When the Mo(CO)(NO)* fragmentation step giving Mo(NO)* + CO* on an Mo(111) slab is calculated with harmonic transition-state theory on rev-vdW-DF2 (remark: this method missed its lab check on barriers), the log10(k_1/s⁻¹), forward step, T = 200 °C is 6.9, the log10(k_1/s⁻¹), forward step, T = 300 °C is 7.9, the log10(k_1/s⁻¹), forward step, T = 400 °C is 8.6 and the log10 of the reverse reaction rate per site in s⁻¹ at unit coverages and 300 °C is 9.2. When the reaction Rh(acac)(CO)2* + H* → Rh(CO)2* + Hacac* on Rh(111) precovered with 10.2 H per nm² (1.57 nm² cell, Hacac: acetylacetone (enol), acac: acetylacetonate) is calculated with harmonic transition-state theory on rev-vdW-DF2 (remark: this method missed its lab check on clean surfaces' barriers; the barrier may be too low, as DFT didn't follow the whole path; DFT didn't follow the whole path; may be too fast, as any rise to the separated fragments isn't counted), the lg(k_f/s⁻¹) at 200 °C, site-normalised, unit coverages is -6.1, the lg(k_f/s⁻¹) at 300 °C, site-normalised, unit coverages is -2.7 and the lg(k_f/s⁻¹) at 400 °C, site-normalised, unit coverages is -0.4. We ran harmonic transition-state theory on RPBE//rev-vdW-DF2 on the reaction Ru(C6H6)* → Ru(cyclo[CCHCHCHCHCH])* + H* on Ru(10-11) and found that its log10(k_1/s⁻¹), forward step, T = 200 °C is 7.2, its log10(k_1/s⁻¹), forward step, T = 300 °C is 8.3, its log10(k_1/s⁻¹), forward step, T = 400 °C is 9.1 and its log10 of the reverse reaction rate per site in s⁻¹ at unit coverages and 300 °C is 4.8. When the dissociation of adsorbed CH3O into adsorbed CH3 and O on the Al/Sc-terminated Al3Sc(111) surface is calculated with harmonic transition-state theory on r²SCAN+rVV10//rev-vdW-DF2 (remark: the same calculation in rev-vdW-DF2 missed its lab check on barriers), the log10(k_1/s⁻¹), forward step, T = 200 °C is 4.0, the log10(k_1/s⁻¹), forward step, T = 300 °C is 5.8, the log10(k_1/s⁻¹), forward step, T = 400 °C is 7.0 and the log10 of the reverse reaction rate per site in s⁻¹ at unit coverages and 300 °C is -7.2.